Within DFT (PBEsol), HfRuSi (P-6m2) is found to have a mean atomic volume of 15.7 Å³/atom.